Q: What does DFT-PBE give for Y₂PuRu (P4/mmm)?
A: The V/N is 25.7 Å³/atom.

Q: What does DFT-PBE give for Cs3Tl3Cr2Se6 (P-62m)?
A: The formation energy from the elements is -0.69 eV atom⁻¹.

Q: What does DFT-PBE give for Tm₂Mg₃S₅ (R-3m) (remark: 4f moments left out)?
A: The magnetic moment per atom is 0.00 μB per atom.

Task: estimate the diffusion Monte Carlo on cohesion (with LDA's fixed nodes) result for baddeleyite (ZrO₂).
Answer: diffusion Monte Carlo cohesive energy 7.69 eV atom⁻¹
When ZrO2 (P21/c) is measured, the cohesive energy is 7.63 eV per atom (monoclinic, atomization enthalpy at 298 K, thermochemical cycle).